| Compound | Space group | Case | Method | Computed band-gap energy [eV] |
|---|---|---|---|---|
| BiSbSeTe2 | C2/m, No. 12 | 2D form, 2 monolayers | HSE06@PBE | 0.66 |